Computed values

formula; symmetry; system; expt.; method; remark; result
(010)-oriented Sb₄Se₃Te₃ surface; C2/m; slab thickness = 4.1 Å; -; DFT-PBEsol; -; E_surf 0.23 J/m^2
(010)-oriented WRuO₄ surface; Cmmm; slab thickness = 3.4 Å; -; DFT-r2SCAN; -; E_vac − EF 5.86 eV
PtNiTe₂; R3m; -; -; MACE-MPA-0 (machine-learned potential); -; "Voigt–Reuss–Hill shear modulus 10.50 GPa; Young's modulus (Voigt–Reuss–Hill average) 29.03 GPa; C11 86.55 GPa; C12 62.09 GPa; C13 28.13 GPa; C33 33.93 GPa"
chalcopyrite ZnSnP2; I-42d; (110) surface, 4.0 Å film; ZnSnP2 (chalcopyrite, I-42d): electron affinity 4.25 eV; PBE0@PBE; -; electron affinity 3.65 eV
(100)-oriented WGeSi surface; I4mm; slab thickness = 8.2 Å; -; DFT-PBE; -; "mean nearest-neighbour distance 2.598 Å; film thickness (nucleus to nucleus) 6.787 Å; minimum nearest-neighbour distance 2.521 Å"
β-MgCl2; P-3m1; sheet, 3 layers; bulk MgCl2 (R-3m): band gap 9.2 eV; HSE06@PBE; -; calculated E_gap 7.10 eV
InAlO3; R32; -; -; DFT-PBE; doubtful: it includes the strain energy of another functional's geometry; enthalpy of formation -2.17 eV/atom
HfTiO₄ (hafnium titanate); Pc; (010)-oriented surface, slab thickness = 5.0 Å; -; DFT-PBEsol; -; electron affinity 4.60 eV